Simulation summary

We ran r²SCAN+rVV10//rev-vdW-DF2 on SiFN(CH3)2 adsorbed on Si-terminated Mo5Si3(110) (remark: the same calculation in rev-vdW-DF2 missed its lab check) and found that its formation energy with respect to gaseous CH4, NH3, SiH4, HF and H2 is -0.74 eV.
We ran r2SCAN on an extra W atom in organosilicate glass (SiCOH) with CH2 as a quarter of its bridges (q = +1, ensemble mean over amorphous models, lowest-energy site in each) (remark: the glass is a bond-switching model) and found that its Bader charge on the W atom is 1.77 e and its net magnetic moment (spin) is 1.7 Bohr magnetons.
We ran RPBE//rev-vdW-DF2 on the reaction Al(CH3CH(CH2)CH3)2(iPr-amd)* → Al(CH3CH(CH2)CH3)(iPr-amd)* + CH3CH(CH2)CH3* on Al-terminated NiAl(100) (iPr-amd: N,N'-diisopropylacetamidinate) (remark: this method puts whole depositions too far uphill) and found that its ΔE of reaction with adsorbates at infinite separation is -1.75 eV.
When an added molybdenum atom in amorphous silicon oxycarbide with 9% C and no H (q = 0, mean over supercells) is calculated with r2SCAN (remark: the glass is a bond-switching model; charge or spin leaves the guest in some cells), the Bader charge of Mo at the transition state of migration is 0.56 e and the strain energy of the glass at the transition state of migration is 1.15 eV.
When an interstitial Mo atom in orthorhombic Sb2Se3 (No. 62) (using elemental reference phases for the atomic chemical potentials) is calculated with HSE06 (remark: a lower state may be missing; a hybrid suits this metal reservoir poorly; not checked against measurements), the E_form at the VBM (q = -4) is 6.31 eV.
When polar orthorhombic (Pca21) ZrO2 with Ce on 12.5% of the cation sites ((111) film, in-plane biaxial strain +2%, a single quasi-random Zr28Ce4O64 configuration, best (lowest) unconstrained path found for reversing P in 32 f.u.) is calculated with HSE06 on r²SCAN+rVV10 geometries, the computed band gap (at the transition state) is 3.91 eV.
When solid Hf(C15H39N4Si3)(Me) (C15H39N4Si3 has SMILES C[Si](C)(C)[N-]CCN(CC[N-][Si](C)(C)C)CC[N-][Si](C)(C)C) (molecular crystal, space group Pbca, 8 formula units per primitive cell, hypothetical packing copied from the Zr analogue) is calculated with r²SCAN+rVV10//rev-vdW-DF2 (remark: the same calculation in rev-vdW-DF2 missed its lab check on differences between like compounds), the electronic sublimation energy (no vibrational corrections) is 124.5 kJ/mol and the ΔH_sub(298 K) estimated as ΔE_static − 2RT is 119.6 kJ/mol.
When vanadium substituting for Ga in luzonite Ga0.75Al0.25As (ordered phase of the alloy) is calculated with DD-RSH-CAM (remark: this method missed its lab check), the highest stable defect charge state is 0.00 e and the lowest value of q among the stable charge states is -1 e.
We ran r²SCAN+rVV10 on the band of the N-H stretch of NH bonded to two Si (2 modes per cell) on amorphous Si3N4 with 4.3 F and 4.3 NH per nm² (1.2 nm² surface cell) (remark: not checked against measurements; one small patch, and a learned potential made the glass) and found that its absolute IR intensity A per cell (E-field perpendicular to the surface) is 34 km/mol.
When the reaction HCOOH* → HCO* + OH* on Ru(0001) precovered with 1.9 (MeCp) per nm² (1.59 nm² cell) is calculated with harmonic transition-state theory on optB88-vdW//rev-vdW-DF2 (remark: the same calculation in rev-vdW-DF2 missed its lab check on clean surfaces' barriers), the log10 kf(200 °C) in s⁻¹ is 9.5, the log10 kf(300 °C) in s⁻¹ is 9.9 and the log10 kf(400 °C) in s⁻¹ is 10.3.
We ran HSE06 on C substituting for O next to Sc substituting for Hf in polar orthorhombic HfO2 (No. 29) (global-minimum configuration found for each charge state) (remark: the supercell may bias an open shell's anisotropy; not checked against measurements) and found that its lowest principal value of the force dipole tensor at defect charge q = +2, Fermi level at the top of the valence band (positive when it dilates the crystal) is -1.0 eV, its median eigenvalue of Pij for q = +2 and EF = Ev (positive = lattice expansion) is 9.3 eV and its most positive principal value of the elastic dipole tensor for charge state +2, Fermi level pinned at the VBM (positive for an expansive defect) is 12.3 eV.
We ran LAK on r²SCAN geometries on an O atom (bonded to 3 In and 1 Zn; 2.72 Å from the defect) at an O vacancy (charge +2; the missing O was bonded to 2 In and 2 Zn; nearest metals In at 2.3 Å, In at 2.6 Å, Zn at 2.7 Å, Zn at 3.0 Å and Zn at 3.1 Å) in amorphous In-Ga-Zn oxide (In:Ga:Zn = 2:1:3) (remark: such values missed their lab check; a learned potential made the glass) and found that its C_Q(¹⁷O) is 2.20 MHz.
We ran RPBE on rescaled r²SCAN geometries on a free-standing 1.02 nm diameter [10-10] nanowire of Ti (P63/mmc) (24 atoms per repeat) and found that its electronic density of states at the Fermi energy, N(EF) is 1.22 states/(eV atom).
When N substituting for O next to N substituting for O in tetragonal rutile SnO2 (charge +2, spin 1, about C1 symmetry, nucleus: Sn with 5 O at 2.00 to 2.06 Å and 1 N at 2.26 Å, 3.17 Å from the atom with the most spin) is calculated with r²SCAN on HSE06 geometries (remark: the isotropic part lacks core polarization), the ¹¹⁹Sn isotropic hyperfine parameter is -342 MHz and the axial component b of the tin-119 hyperfine tensor (A∥ = A_iso + 2b) is -17.4 MHz.
When rock salt GaN with Mg on 16.7% of the cation sites and Sn on 16.7% of the cation sites (stress-free, one quasi-random Ga32Mg8Sn8N48 cell) is calculated with r²SCAN+rVV10 (remark: this method missed its lab check), the energy referenced to the wurtzite polymorph is 552.4 meV per formula unit.
We ran harmonic transition-state theory on optB88-vdW//rev-vdW-DF2 on the reaction Mo((CH3)3CN)2(N(CH3)2)2* → Mo(CH3C(CH2)(CH3)N)((CH3)3CN)(N(CH3)2)2* + H* on Si-terminated tetragonal MoSi2(112) precovered with 3.6 I per nm² (supercell area of 1.65 nm²) (remark: the same calculation in rev-vdW-DF2 missed its lab check on clean surfaces' barriers; the barrier may be too high, as the path starts above the reactants' lowest state; may be too fast, as any rise to the separated fragments isn't counted) and found that its log10 kf(200 °C) in s⁻¹ is -7.6, its log10 kf(300 °C) in s⁻¹ is -4.0 and its log10 kf(400 °C) in s⁻¹ is -1.4.